compound & space group & system & theory & remark & result \\
\hline
Ni$_{4}$W & I4/m, no. 87 & -2.4% [110] uniaxial strain & GGA-PBEsol & - & density of states within about 0.2 eV of the Fermi level 0.944 states/eV per atom; energy relative to the unstrained cell 5.212 meV/atom; uniaxial stress, positive in tension -5.929 GPa \\
In3Al2N3P2 & R3m & - & GGA-PBEsol & - & density of states within about 0.2 eV of the Fermi level 0.066 states/eV per atom \\
CSi$_{3}$Ge$_{4}$ & P3m1, no. 156 & - & GFN1-xTB (tight binding) & - & density of states within about 0.2 eV of the Fermi level 0.133 states/eV per atom \\
Ga$_{2}$Au$_{2}$ScCa & P$\bar{3}$m1, no. 164 & under 4 GPa & vdW-DF3-opt1 & - & density of states within about 0.2 eV of the Fermi level 0.396 states/eV per atom \\
PtSnTiSe$_{6}$ & P3m1, no. 156 & under biaxial strain of +2.4% in the (0001) plane & rVV10 & - & density of states within about 0.2 eV of the Fermi level 0.341 states/eV per atom; energy relative to the unstrained cell 10.33 meV/atom; mean in-plane stress, positive in tension 2.771 GPa \\
MnGa & P213 & - & GGA-PBEsol & - & density of states within about 0.2 eV of the Fermi level 0.884 states/eV per atom; spin polarisation near the Fermi level -24.77 %; largest spin moment on one atom 2.089 μB \\
Cu$_{3}$Sb & I4/mmm, no. 139 & - & vdW-DF-cx & - & density of states within about 0.2 eV of the Fermi level 0.356 states/eV per atom; mean Fermi velocity 8.794 10⁵ m/s \\
RuTi$_{3}$CN$_{3}$ & P4mm, no. 99 & same cell size and shape as Ti$_{3}$NbCN$_{3}$ & GGA-PBEsol & - & density of states within about 0.2 eV of the Fermi level 0.450 states/eV per atom \\
HfMoS3Te & P3m1 & at 2 GPa & mBEEF & - & density of states within about 0.2 eV of the Fermi level 0.598 states/eV per atom \\
Hf2W2N3 & Imm2 & - & r²SCAN+SOC & - & density of states within about 0.2 eV of the Fermi level 0.477 states/eV per atom \\
MoN & P6$_{3}$/mmc, no. 194 & - & r²SCAN+SOC & - & density of states within about 0.2 eV of the Fermi level 0.355 states/eV per atom \\
SnGeSi & P3m1, no. 156 & under biaxial strain of -2% in the (0001) plane & GGA-PBEsol & - & density of states within about 0.2 eV of the Fermi level 0.076 states/eV per atom; energy relative to the unstrained cell 9.453 meV/atom; mean in-plane stress, positive in tension -2.992 GPa \\
GdCa$_{2}$O$_{3}$ & P$\bar{3}$m1, no. 164 & - & GGA-PBEsol & not the ground state & density of states within about 0.2 eV of the Fermi level 0.329 states/eV per atom; spin polarisation near the Fermi level -54.79 %; shear modulus (Hill average) 83.95 GPa; Young's modulus (Hill average) 206.2 GPa; elastic constant C11 231.7 GPa; elastic constant C12 64.76 GPa \\
Mo3Sb & Pm-3n & - & GGA-PBEsol & - & density of states within about 0.2 eV of the Fermi level 0.596 states/eV per atom; shear modulus (Hill average) 104.4 GPa; Young's modulus (Hill average) 273.6 GPa; elastic constant C11 417.2 GPa; elastic constant C12 151.9 GPa; elastic constant C44 88.90 GPa \\
Ti$_{3}$Sc & Cmcm, no. 63 & - & GGA-PBEsol & - & density of states within about 0.2 eV of the Fermi level 0.875 states/eV per atom; shear modulus (Hill average) 52.50 GPa; Young's modulus (Hill average) 133.7 GPa; Poisson's ratio (Hill average) 0.273; longitudinal speed of sound in a polycrystal 6.238 km/s; transverse speed of sound in a polycrystal 3.484 km/s \\
GaCu$_{4}$Hf & F$\bar{4}$3m, no. 216 & - & r²SCAN & - & density of states within about 0.2 eV of the Fermi level 0.533 states/eV per atom; Drude plasma energy (mean over directions) 4.149 eV; resistivity times mean free path, ρλ (mean over directions) 11.54 10⁻¹⁶ Ω m² \\